Calculated properties

We ran DFT (r2SCAN) on Rb3BrI2 [P-3m1] and found that its hole effective mass (harmonic mean over directions) is 1.506 m_0.
We ran HSEsol on ordered BiSbSTe₀.₅Se₁.₅ [Cm] (remark: doubtful: it includes the strain energy of another functional's geometry) and found that its excess enthalpy over a mechanical mixture of Cm BiSbSTe₂ and Cm BiSbSSe₂ is -7.243 meV atom⁻¹.
We ran DFT (r2SCAN) on Ag₂GeSSe₂ [Cmc2₁] and found that its calculated energy band gap is 0.5 eV.
When ordered Cd₀.₇₅Zn₀.₂₅Se [R3m] is calculated with r2SCAN+D4 (remark: doubtful), the mean high-frequency relative permittivity is 6.577 and the isotropically averaged refractive index n(λ → ∞) is 2.564.
We ran PET-MAD-S 1.6 (machine-learned potential) on MoSi2-type Zr2Pd [I4/mmm] and found that its lowest zone-center optical phonon frequency (negative if imaginary) is 110.2 cm^-1.
When Ga3B4P7 [I-4m2] (-3% biaxial strain in the (100) plane) is calculated with HISS, the V/N is 14 Å3/atom.
When Sc₃IrIn₂Al₃ [P6̄2m] is calculated with DFT (r2SCAN), the cell length a is 6.941 Å, the c lattice constant is 4.202 Å, the density is 6.038 g/cm3 and the average nearest-neighbor distance is 2.698 Å.
We ran DFT (r2SCAN) on TaFeCoSi [F-43m] and found that its lowest zone-center optical phonon frequency (negative if imaginary) is 204.4 cm^-1.